Simulation summary

At the r2SCAN on HSE06 geometries level, F on O's site next to Sc on Hf's site in HfO2 [Pca21] (charge -1, spin 1/2, on the O site with 3 Hf at a mean 2.10 Å, about C1 symmetry, nucleus: F with 1 Sc at 2.14 Å and 2 Hf at 2.18 to 2.32 Å, part of the defect, 2.32 Å from the atom with the most spin) (remark: this charge is never the stable one; the electron may be partly the host's own) shows a net unpaired spin inside the atomic Voronoi polyhedron of 0.072 electrons.